First-principles data

| compound | space group | method | remark | E_mix (ref. Zr5O8 and Zr5Se8, both R-3m) [meV/atom] |
|---|---|---|---|---|
| monoclinic Zr5Se5O3 | Cm | r²SCAN | doubtful: the cell and its end members may not have kept one structure | 26.04 |